crystal & space group & case & functional & remark & result \\
\hline
Ru$_5$Ni$_6$Co & Immm & - & r2SCAN meta-GGA & - & enthalpy of formation 0.2 eV/atom \\
MoZn3 & Pm-3m & (111) surface, 11.0 Å film & HSE06 hybrid DFT & doubtful: it includes the strain energy of another functional's geometry & surface energy γ 2.1 J m-2 \\
RhTaO4 & P2/c & - & r2SCAN meta-GGA & - & unit-cell parameter a 4.542 Å; cell length b 5.688 Å; c-axis lattice parameter 5.122 Å \\
A15 Mo$_3$Al & - & silicon at the aluminum position, 1 in 8 & HSE06 hybrid DFT & - & density of states within about 0.4 eV of the Fermi energy 0.386 states/eV per atom \\
Ni$_6$MnFe$_5$ & Cm & - & HSEsol & doubtful: it includes the strain energy of another functional's geometry & enthalpy of mixing ΔH$_{mix}$ from the P2/m end members NiFe and NiMn -25.54 meV per atom \\
WCo$_2$Al & P4/mmm & (110) surface, 9.6 Å film & DFT (PBEsol) & - & density of states within about 0.2 eV of the Fermi energy 0.785 states/eV per atom \\
TaCoNi$_2$ & - & (100) thin film, about 7 Å thick, with Fe for the outermost Co & DFT (PBEsol) & - & density of states within about 0.2 eV of the Fermi energy 1.078 states/eV per atom; spin polarization ratio near the Fermi energy -14.45 %; highest spin moment of any atom 2.195 Bohr magnetons \\
Sc2Se & P-3m1 & neutral Se vacancy, 27-atom cell, Se-rich & r2SCAN+SOC & doubtful: it includes the strain energy of another functional's geometry & energy of formation 4.3 eV \\